Calculated properties

SCAN predicts that orthorhombic B3V2 (Cmcm, #63) (remark: doubtful: it includes the strain energy of another functional's geometry) has a formation energy from the elements of -0.81 eV atom⁻¹. Experimentally, B3V2 (Cmcm) has a formation enthalpy of -345.18 kJ/mol (298 K).

DFT (LDA) predicts that inverse Heusler Mn2CoGe (F-43m) (remark: doubtful: it includes the strain energy of another functional's geometry) has a formation energy from the elements of -0.13 eV atom⁻¹.

r2SCAN+rVV10 gives monoclinic ReS2Se2W (Cm, #8) (remark: doubtful: it includes the strain energy of another functional's geometry) a formation energy from the elements of -0.53 eV atom⁻¹.

DFT-HSE06 predicts that AgAuCuSn (P21/m) (remark: doubtful: it includes the strain energy of another functional's geometry) has a formation energy from the elements of -0.03 eV atom⁻¹.

WC predicts that tetragonal VN (vanadium nitride) (I4_1md, #109) (remark: doubtful: it includes the strain energy of another functional's geometry) has a formation energy from the elements of -1.36 eV atom⁻¹. As measured, VN (Fm-3m) has a formation enthalpy of -217.2 kJ/mol (298 K).

PET-OMat-S (machine-learned potential) gives monoclinic Ag4CdGe2S7 (Cc, #9) a formation energy from the elements of -0.30 eV atom⁻¹.

DFT-PBEsol predicts that cubic CrH6K2Na (Fm-3m, #225) has a formation energy from the elements of -0.19 eV atom⁻¹.

DFT-r2SCAN gives cubic RhSSb (P2_13, #198) a formation energy from the elements of -0.69 eV atom⁻¹.

MS-B86bl predicts that orthorhombic Cu7Ga2Zn2 (Imm2, #44) (remark: doubtful: it includes the strain energy of another functional's geometry) has a formation energy from the elements of -0.06 eV atom⁻¹.

SG4 gives cubic AlCuRhSc (F-43m, #216) (remark: doubtful: it includes the strain energy of another functional's geometry) a formation energy from the elements of -0.65 eV atom⁻¹.

MS1 gives tetragonal HgTe3Zn2 (I-4m2, #119) (remark: doubtful: it includes the strain energy of another functional's geometry) a formation energy from the elements of -0.36 eV atom⁻¹.

r2SCAN+SOC predicts that Ag5PdAl9 (R3) (remark: doubtful: it includes the strain energy of another functional's geometry) has a formation energy from the elements of -0.11 eV atom⁻¹.

LAK predicts that HgIn2PbCl4 (C2/m) (remark: doubtful: it includes the strain energy of another functional's geometry) has a formation energy from the elements of -1.15 eV atom⁻¹.

r2SCAN+rVV10 predicts that monoclinic Ni2PdSn4 (C2/m, #12) (remark: doubtful: it includes the strain energy of another functional's geometry) has a formation energy from the elements of -0.30 eV atom⁻¹.

DFT-HSE06 predicts that tetragonal ordered Hf0.25Zr0.75WAg (I4mm, #107) (remark: doubtful: it includes the strain energy of another functional's geometry) has a formation energy from the elements of 0.01 eV atom⁻¹.

SOGGA predicts that hexagonal GaMgPd (P-62m, #189) (remark: doubtful: it includes the strain energy of another functional's geometry) has a formation energy from the elements of -0.57 eV atom⁻¹.